Computed values

SrZnOS [P2<sub>1</sub>2<sub>1</sub>2<sub>1</sub>, orthorhombic]; r2SCAN meta-GGA; calculated bandgap energy: 3.25 eV
Cs<sub>3</sub>BaGe<sub>2</sub>Br<sub>9</sub> [P-3m1, trigonal]; r2SCAN+rVV10; energy above hull (E<sub>hull</sub>): 64 meV/atom; E<sub>coh</sub>: 3.28 eV/atom; mass density: 4.10 g/cm3
PdCuAu<sub>14</sub> [P4/mmm, tetragonal]; r2SCAN meta-GGA; D(E<sub>F</sub>) with spin-orbit interaction: 0.28 per eV per atom
Fr2VSe3 [Cmcm]; r2SCAN+rVV10; V<sub>zz</sub> at the Fr nucleus: -14.0 ×10²¹ V/m²; (V<sub>xx</sub> − V<sub>yy</sub>)/V<sub>zz</sub> at the Fr site: 0.76; V<sub>zz</sub> at the V nucleus: 8.22 ×10²¹ V/m²; (V<sub>xx</sub> − V<sub>yy</sub>)/V<sub>zz</sub> at the V site: 0.01; unsigned quadrupole coupling constant (QCC) of V: 10.3 MHz; max. NQR freq. (V): 2.22 MHz